{"compound": "orthorhombic Au3Ca4Ni", "space_group": "Pmm2, #25", "method": "PET-OMat-S (machine-learned potential)", "lowest zone-center optical phonon frequency (negative if imaginary) [cm^-1]": 40.28}
{"compound": "Ba4CuAuSi6", "space_group": "Fmm2", "method": "GGA-PBEsol", "ΔEf [eV per atom]": -0.55}
{"compound": "monoclinic As2Ga5P3", "space_group": "C2, #5", "system": "(010) biaxial strain, ε = -3%", "method": "CHGNet 0.3.0 (machine-learned potential)", "elastic strain energy [meV per atom]": 5.916, "half-trace of the in-plane stress tensor (compression negative) [GPa]": -1.383}
{"compound": "trigonal CaMgPd2Si2", "space_group": "P-3m1, #164", "method": "r2SCAN+rVV10", "remark": "doubtful: it includes the strain energy of another functional's geometry", "ΔEf [eV per atom]": -0.69}
{"compound": "monoclinic Fe2Pd7Pt3", "space_group": "C2/m, #12", "system": "[010]–[100] shear strain: +5.4%", "method": "vdW-DF-cx", "density of electronic states g(E) within roughly 0.4 eV on either side of the Fermi level [states/eV per atom]": 1.034, "near-EF spin polarization [%]": -22.01, "maximum spin magnetic moment on a single atom [μB]": 3.212}
{"compound": "β-tridymite O2Si", "method": "r²SCAN", "remark": "doubtful", "hole effective mass (harmonic mean over directions) [m0]": 1.471}
{"compound": "monoclinic Co3FeNi6Pt4", "space_group": "Pm, #6", "method": "r²SCAN", "mean atomic volume [Å³/atom]": 12.4}
{"compound": "orthorhombic HfMoO8TiZr", "space_group": "P222, #16", "system": "uniaxial strain ε = +1.6% along [010]", "method": "sX-LDA", "net magnetic moment μ [Bohr magnetons per atom]": 0.17}
{"compound": "cubic NbRu7", "space_group": "Fm-3m, #225", "method": "PET-OMat-S (machine-learned potential)", "ΔEf [eV per atom]": 0.02}
{"compound": "rhombohedral Ca4O6Pd", "space_group": "R-3c, #167", "method": "GGA-PBEsol", "remark": "doubtful", "hole effective mass (harmonic mean over directions) [m0]": 1.801}
{"compound": "monoclinic Pt3Se8Ta", "space_group": "C2/m, #12", "method": "rVV10", "ΔEf [eV per atom]": -0.39}
{"compound": "Ga3AlPBi3", "space_group": "Pmm2", "method": "r²SCAN", "mean atomic volume [Å³/atom]": 28.7}
{"compound": "ilmenite-type ZnGeO3", "space_group": "R-3", "system": "-2.25% biaxial strain in the (11-20) plane", "method": "PET-MAD-S 1.6 (machine-learned potential)", "elastic strain energy [meV per atom]": 11.16, "half-trace of the in-plane stress tensor (compression negative) [GPa]": -8.327}
{"compound": "tetragonal Hf3P2Sc", "space_group": "P-4m2, #115", "method": "r²SCAN", "ΔEf [eV per atom]": -0.93}
{"compound": "orthorhombic BiO9Pb2ScSn2", "space_group": "Cmmm, #65", "system": "fixed Ba2ScBiSn2O9 cell", "method": "HSE", "theoretical VBM–CBM gap [eV]": 3.09}
{"compound": "NiN4H6O4", "space_group": "C2/m", "system": "at 2 GPa", "method": "r2SCAN+rVV10", "mean atomic volume [Å³/atom]": 7.9}
{"compound": "C14H12O8S4", "space_group": "P-1", "system": "+3.6% uniaxial strain along [100]", "method": "M06-2X", "theoretical VBM–CBM gap [eV]": 4.10}
{"compound": "tetragonal CrO4Sc", "space_group": "I41/amd, #141", "system": "initial space group I41/amd", "method": "MACE-MPA-0 (machine-learned potential)", "remark": "without LO-TO splitting", "highest phonon wavenumber at q = 0 (without LO–TO splitting) [cm^-1]": 828}
{"compound": "orthorhombic AlAsIn2Sb2", "space_group": "F222, #22", "system": "uniaxial strain ε = +1% along [001]", "method": "r²SCAN", "density of electronic states g(E) within roughly 0.2 eV on either side of the Fermi level [states/eV per atom]": 0.386, "elastic strain energy [meV per atom]": 0.717, "applied uniaxial stress (σ > 0 for tension) [GPa]": 0.828}
{"compound": "GeF4", "space_group": "C2/c", "method": "HSE06+BSE", "binding energy Eb of the lowest-energy direct exciton [eV]": 3.767, "optical gap (lowest bright exciton) [eV]": 5.294, "real part of the complex refractive index at 589 nm with excitonic effects": 1.440}
{"compound": "γ-CMo", "space_group": "P-6m2, #187", "method": "TM", "density of electronic states g(E) within roughly 0.2 eV on either side of the Fermi level [states/eV per atom]": 0.207, "mean Fermi velocity ⟨vF⟩ [10⁵ m/s]": 5.602}
{"compound": "C2H6N10S2", "space_group": "P-1", "system": "at 4.5 GPa", "method": "rVV10", "lowest zone-center optical phonon frequency (negative if imaginary) [cm^-1]": 120.5}
{"compound": "tetragonal CdMgZr", "space_group": "P4/nmm, #129", "method": "GGA-PBEsol", "remark": "without LO-TO splitting", "highest phonon wavenumber at q = 0 (without LO–TO splitting) [cm^-1]": 229}
{"compound": "cubic Pd3V", "space_group": "Pm-3m, #221", "system": "(001) biaxial strain, ε = +1%", "method": "r²SCAN", "remark": "doubtful: the run may have ended in a false, metastable or unconverged electronic or spin state", "density of electronic states g(E) within roughly 0.2 eV on either side of the Fermi level [states/eV per atom]": 1.060, "mean Fermi velocity ⟨vF⟩ [10⁵ m/s]": 2.382, "near-EF spin polarization [%]": 76.26, "elastic strain energy [meV per atom]": -0.440, "half-trace of the in-plane stress tensor (compression negative) [GPa]": 1.639}
{"compound": "tetragonal Mo6PbSn", "space_group": "P4/mmm, #123", "method": "r²SCAN", "ΔEf [eV per atom]": 0.46}
{"compound": "2H-LiS2Ta", "space_group": "P63/mmc, #194", "system": "under uniaxial strain of -1.5% in the [1-100] direction, other dimensions fixed", "method": "r²SCAN", "remark": "doubtful", "electron effective mass m* [m0]": 0.48}
{"compound": "Cd3SnTe3S", "space_group": "Cm", "system": "on the lattice of Pb3SnTe3S", "method": "HSE", "theoretical direct band gap [eV]": 1.069}
{"compound": "triclinic Ba2Cu4S5SeSn2Te2", "space_group": "P1, #1", "method": "HLE16", "hole effective mass (harmonic mean over directions) [m0]": 1.176}
{"compound": "rhombohedral HfS2", "space_group": "R-3m, #166", "method": "MACE-MPA-0 (machine-learned potential)", "remark": "doubtful: it includes the strain energy of another functional's geometry", "ΔEf [eV per atom]": -1.57}
{"compound": "cubic As4PbS8", "space_group": "F-43m, #216", "system": "4.5 GPa", "method": "GGA-PBEsol", "mean atomic volume [Å³/atom]": 21.4}
{"compound": "tetragonal CoFe4IrSi2", "space_group": "P-4m2, #115", "method": "GGA-PBEsol", "remark": "without LO-TO splitting", "highest phonon wavenumber at q = 0 (without LO–TO splitting) [cm^-1]": 360}
{"compound": "Bi2Te3", "space_group": "P-3m1", "system": "-2% biaxial strain in the (0001) plane", "experimental value": "unstrained Bi2Te3 (R-3m): smallest direct gap = 0.18 eV", "method": "mBEEF", "theoretical direct band gap [eV]": 0.909}